First-principles data

We ran rev-vdW-DF2 on r2SCAN+rVV10 geometries on the reaction Si-F + HF → Si-F + HF of one molecule with one Si-F bond in Si36F8O68 model of FSG (SiOF) containing 7 atom % F (one representative site, reacting bond 1.58 Å, attacked Si coordinated by F (1.58 Å) and 3 O (1.60, 1.60, 1.61 Å), leaving F by 1 Si) (remark: not checked against measurements; the glass is a bond-switching model) and found that its pre-reactive complex energy relative to the separated reactants (free molecule and empty glass) is -0.29 eV. We ran HISS + transition-state theory with a kT/h prefactor on an N dangling bond (backed by two Si) near the interface of Si3N4 on Si(001) (0.0 Å into the Si from interface 2, total charge +1, reaction: among the atoms of N-H + H in a bond of the channel, a step that breaks Si-H and Si-H and forms Si-Si and N-H) (remark: one path at one site in one model; a more direct path may be much lower; the reactants have a lower arrangement; the same calculation in HSE06 missed its lab check) and found that its log10 of the zero-point-energy-corrected forward reaction frequency in Hz (s⁻¹) at 125 °C is 5.4 and its log10 of the zero-point-energy-corrected forward reaction frequency in Hz (s⁻¹) at 400 °C is 8.7.